Computed values

a shorted capacitor of wurtzite Al0.67Sc0.33N (0001) between Pt(111) electrodes (8 cation planes thick, ordered alloy with zigzag chains of the rarer cation, fcc Pt strained to fit the film, abrupt single-domain model, with Ti in place of the metal of the electrode's first plane at its top interface, polarized away from the top interface) was studied in TASK on r2SCAN+rVV10 geometries (remark: the same calculation in HSE06 missed its lab check; an electrode reconstructed), where its φ$_{Bn}$ at the interface where P points from the electrode into the film equals 0.73 eV, its electron injection barrier at the electrode to which the polarization points equals 2.76 eV, its hole Schottky barrier height with polarization pointing away from the interface equals 3.34 eV and its Φ$_{p}$ (P pointing toward the interface) equals 1.30 eV.
Within TASK on r2SCAN+rVV10 geometries, a wurtzite-phase Al$_{0.67}$Sc$_{0.33}$N(0001) layer between two molybdenum (110) contacts held at the same potential (8 cation planes thick, ordered alloy with zigzag chains of the rarer cation, bcc Mo strained to fit the film, single domain, with Ti in place of the metal of the electrode's first plane at its top interface, polarized away from the top interface) (remark: the same calculation in HSE06 missed its lab check) is found to have a φ$_{Bn}$ at the interface where P points from the electrode into the film of 0.68 eV, an electron injection barrier at the electrode to which the polarization points of 1.83 eV, a hole Schottky barrier height with polarization pointing away from the interface of 3.33 eV and a Φ$_{p}$ (P pointing toward the interface) of 2.19 eV.
Within HSE06 band edges on the r2SCAN+rVV10 line-up, a shorted capacitor of wurtzite Al0.67Sc0.33N (0001) between Ti-ended TiN(111) electrodes (8 cation planes thick, ordered alloy with zigzag chains of the rarer cation, rock-salt TiN strained to fit the film, abrupt single-domain model, with Nb in place of the metal of the electrode's first plane at its top interface, polarized toward the top interface) (remark: this method missed its lab check; the electrode is strained by up to 5.6%) is found to have a φ$_{Bn}$ at the interface where P points from the electrode into the film of 1.03 eV, an electron injection barrier at the electrode to which the polarization points of 1.97 eV, a hole Schottky barrier height with polarization pointing away from the interface of 3.26 eV and a Φ$_{p}$ (P pointing toward the interface) of 2.31 eV.
a shorted capacitor of polar (Pca21) Hf0.5Zr0.5O2 (001) between W(110) electrodes (8 cation planes thick, ordered alloy, bcc W strained to fit the film, single domain, polarization counted from cubic fluorite, with Sn in place of all the outermost cations at its top interface, polarized toward the top interface) was studied in RPBE on r2SCAN+rVV10 geometries (remark: the same calculation in HSE06 missed its lab check; an interface reacted), where its φ$_{Bn}$ at the interface where P points from the electrode into the film equals 1.61 eV, its electron injection barrier at the electrode to which the polarization points equals 2.23 eV, its hole Schottky barrier height with polarization pointing away from the interface equals 2.62 eV and its Φ$_{p}$ (P pointing toward the interface) equals 2.00 eV.
a shorted capacitor of monoclinic (P21/c) HfO2 (001) between Ru(0001) electrodes (8 cation planes thick, clamped to the polar phase's lattice, twofold axis a along the polar phase's long axis, hcp Ru strained to fit the film, abrupt single-domain model) was studied in HSE06 band edges on the r2SCAN+rVV10 line-up (remark: this method missed its lab check; the electrode is strained by up to 6.4%), where its electron barrier height averaged over both interfaces equals 1.85 eV and its Φ$_{Bp}$ (mean of top and bottom interfaces) equals 3.90 eV.